Calculations on an O atom (of a hydroxyl; neighbours Ga at 2.00 Å (which has 5 O), In at 2.28 Å (5 O); H at 0.982 Å; 0.98 Å from the defect) at interstitial H (charge +1; as a hydroxyl; nearest metals Ga at 2.4 Å, In at 2.6 Å, Ga at 2.8 Å, Ga at 2.9 Å and Zn at 3.0 Å) in InGaZnO₄ (amorphous) (1 eV broadening, energy scale calibrated to ZnO's measured peak) with LAK with a full core hole on r2SCAN geometries (remark: not checked against measurements; a learned potential made the glass; includes a lasting rearrangement of the glass) yield an O K-edge XAS peak cross-section (1st of 2 peaks) of 0.80 Mb and a peak absorption cross section at the oxygen K edge (2nd peak out of 2) of 1.24 Mb.